orthorhombic Mg$_{12}$Rb$_{2}$CsAs$_{9}$ [Cmmm, No. 65] by LDA (remark: doubtful: it includes the strain energy of another functional's geometry) => mixing energy relative to CsMg$_{4}$As$_{3}$ and RbMg$_{4}$As$_{3}$ in the P4/mmm structure 0.639 meV atom⁻¹